DFT results

1. O at the fcc Cu Σ5 (310)[001] symmetric tilt GB, Γ = 1/0.81 atoms/nm²: PBEsol (remark: the same calculation in r2SCAN missed its lab check) solute binding energy at the most stable site relative to an interstitial site in bulk Cu, negative if bound -1.04 eV